Computed values

crystal & space group & functional & E_form [eV/atom] \\
\hline
La2BeSiO2 & P63/mmc & r²SCAN & -2.25 \\
CdHf2Zr2N3 & P63/mmc & r²SCAN & -1.48 \\